DFT results

1. rhombohedral ordered Sc0.5In0.5N (R-3m): revTPSS calculated smallest direct gap 2.364 eV
2. TlSbF6 (C2/m): r2SCAN50 calculated smallest direct gap 8.337 eV